First-principles data

According to LAK on r2SCAN geometries, a Ga atom (bonded to 4 O and 1 H; to 4 O without the defect; 1.80 Å from the defect) at interstitial H (charge -1; as H on metal; nearest metals Zn at 1.8 Å, Ga at 1.8 Å, In at 2.1 Å, In at 2.7 Å and Zn at 3.1 Å) in amorphous-phase InGaZnO4 (remark: such values missed their lab check; a learned potential made the glass; usually not the lowest form at this charge; the sign means little, as η is near 1) has a ⁷¹Ga quadrupolar coupling constant C_Q of 14.0 MHz.

At the HSE06 on r2SCAN geometries level, a Zn atom (bonded to 5 O; 2.54 Å from the defect) at an O vacancy holding two H (charge +2; as one H on metal and a hydroxyl; the missing O was bonded to 1 In and 3 Zn; nearest metals Zn at 2.0 Å, Zn at 2.3 Å, Zn at 2.4 Å, In at 2.4 Å and Zn at 3.2 Å) in In-Zn-O in the amorphous phase (In:Zn at. ratio 1:3) (remark: such values missed their lab check; a learned potential made the glass) shows a ⁶⁷Zn C_Q of 9.8 MHz.

According to PBEsol on HSE06 geometries, the Fe_Si defect in silicon (charge 0, spin 2, about Cs symmetry, nucleus: Si with 4 Si at 2.35 to 2.36 Å, 5.94 Å from the atom with the most spin, mean of 2 alike) (remark: not a gapped ground state in this method) has a Voronoi atomic spin population ρ of 0.022 electrons.

At the r2SCAN+rVV10 level, the reaction O-H* + Ru(dmbd)(CO)3 → O-Ru(CO)3(dmbd·H)* (Ru(dmbd)(CO)3 = tricarbonyl(2,3-dimethylbutadiene)ruthenium) on hydroxylated m-ZrO2(-111) surface (4.5 bridging OH/nm²) (lateral cell area: 1.33 nm²) (remark: this method missed its lab check on barriers; a higher saddle may lie on the way; a lower path may exist) shows an activation barrier relative to the adsorbed state of 1.55 eV and a transition-state energy referenced to the reactants at infinite separation of 0.60 eV.

At the HISS + transition-state theory with a kT/h prefactor level, oxygen vacancy near the a-Al2O3/a-InGa3Zn2O8 interface (0.3 Å into the amorphous InGa3Zn2O8 from interface 1, total charge +2, reaction: H in the O vacancy + H on a nearby anion → the vacancy + H2) (remark: one path at one site in one model; not checked against measurements) shows a log₁₀ of the forward reaction rate (s⁻¹) including zero-point energy at 125 °C of -12.3, a log₁₀ of the forward reaction rate (s⁻¹) including zero-point energy at 400 °C of -1.8, a log10 of the backward rate constant in s⁻¹, including ZPE correction, at 125 °C of 3.8 and a log10 of the backward rate constant in s⁻¹, including ZPE correction, at 400 °C of 7.7.

According to PBE0-D3(BJ)//ωB97X-D3(BJ), the gas-phase dissociative ionization e⁻ + SiH2F(NsBu2) → SiHF(NsBu2) + H⁺ + 2 e⁻ (remark: not checked against measurements) has an Eth (thermochemical, 0 K) of 17.45 eV.

According to r2SCAN on rescaled PBEsol geometries, a free-standing (110) nanofilm (thickness 2.4 nm) of cubic cobalt aluminide (Pm-3m) (12-layer slab) (remark: not checked against measurements) has a formation energy per atom relative to the parent bulk crystal at 0 K of 0.142 eV atom⁻¹ and an energy relative to bulk, normalised to the nominal surface area (T = 0 K) of 2.43 J m-2.

At the rev-vdW-DF2//r2SCAN+rVV10 level, MoO2Cl2 adsorbed on a full inhibitor layer of acetic acid (bound by AcOH + OH* → C2H3O2* + H2O; 0.7 per nm²) on methyl-functionalized amorphous SiO2 (model of SiOCH) with 2.8 Si-CH3/nm² and 1.4 OH/nm² (lateral cell area: 1.45 nm²) (remark: not checked against measurements; one patch of a glass that a learned potential made; the slab may have a lower form) shows a molecular adsorption energy (negative if bound) of -0.43 eV.

According to rev-vdW-DF2//r2SCAN+rVV10, the reaction P(SiH3)3(g) → P(SiH3)2* + SiH3* (dissociative adsorption) at two bonded surface atoms (bare Ge and bare Ge) on otherwise H-covered Ge(110) (1.36 nm² cell) (remark: not checked against measurements) has a pre-reaction adsorption energy, negative when bound of -0.83 eV and a reaction energy from separated reactants to product of -1.22 eV.

According to rev-vdW-DF2, H2 adsorbed on Ru(0001) precovered with 0.6 cymene per nm² (1.59 nm² cell, cymene: p-cymene) has a shortest adsorbate-to-substrate H–Ru bond distance of 1.73 Å and a r(H–H) within the adsorbate of 0.94 Å.

At the r2SCAN-D4/SMD//B3LYP-D4 level, Ge–O bond cleavage in GeF3-OSiH3 (a cluster model of SiGe oxide) by HF in aqueous solution (with 3 extra explicit water molecules and 1 M etchant, via an associative route) (remark: this method missed its lab check; in ωB97M-V/SMD it lies below a neighboring minimum, so is no barrier from that side) shows a Gibbs free energy change at 25 °C from the isolated reactants to the third transition state (transfer of hydrogen) of -62.3 kJ mol⁻¹ and a G_rel of the 4th TS (H transfer, 25 °C, zero at separated reactants) of -46.1 kJ mol⁻¹.

According to DLPNO-CCSD(T)/CBS//B3LYP-D4 plus ωB97M-V/SMD solvation, HCl + Sc(OH)2(NHSc(OH)2(H2O))(H2O) = Sc(OH)2(NH2)(H2O) + ScCl(OH)2(H2O) (aqueous, left to right) (in pure water, 1 M undissociated molecules, continuum solvation only) (remark: checked against only a few measurements) has a Gibbs free energy change for the reaction at 25 °C of -119.0 kJ mol⁻¹.

According to DFT (r2SCAN), an O atom (bonded to 2 In and 1 Zn; 2.73 Å from the defect) at interstitial H (charge -1; as H on metal; nearest metals In at 1.8 Å, In at 2.0 Å, In at 2.9 Å, Zn at 3.0 Å and Zn at 3.0 Å) in a-In–Ga–Zn–O with cation ratio In:Ga:Zn = 1:1:2 (remark: such values missed their lab check; a learned potential made the glass; usually not the lowest form at this charge; includes a lasting rearrangement of the glass) has a C_Q(¹⁷O) of 5.43 MHz and an EFG asymmetry parameter η of 0.23.

At the rev-vdW-DF2//r2SCAN+rVV10 level, the reaction RuCp2 → C10H9Ru* + H* (by C-H scission; RuCp2 = bis(cyclopentadienyl)ruthenium) at a full inhibitor layer of acetylacetone (enol) (bound by Hacac → C5H7O2* + ½ H2; 2.7 per nm²), less one molecule per cell, on bare Cu(111) (1.48 nm² cell) (remark: not checked against measurements; the inhibitors move aside, over an unknown barrier) shows a transition-state energy referenced to the reactants at infinite separation of 0.64 eV, an activation barrier relative to the adsorbed state of 1.48 eV, a shift of the transition-state energy by the inhibitor, inhibited less uninhibited surface, each at its best site of 0.17 eV and a ΔE_rxn (separated reactants → adsorbed products) of -0.20 eV.

According to ωB97M-V//ωB97X-D3(BJ), gaseous CrF4 (name: chromium tetrafluoride) has a cation relaxation energy (E_relaxed − E_neutral geometry) of -0.43 eV and an energy of the optimised anion relative to the vertically formed anion of -1.25 eV.

According to B3LYP-D4/C-PCM, the third transition state in the aqueous cleavage of the Si-Ge bond of Si(GeH3)2(OH)-GeH3 (a cluster model of SiGe) by F⁻ (3 further explicit waters, etchant at 1 mol/L, associative path; at this point: H transfer) has a Si–Ge(leaving group) distance of 4.081 Å and a modulus of the imaginary frequency ωi of 1214 cm^-1.